Crystal	Space group	System	Theory	Computed energy gap between occupied and unoccupied states [eV]
SnSi₅	P1	point defect Vac_Si (q = 0) (site 1 of 10), calculated in a cell of 36 atoms	HSE06	0.000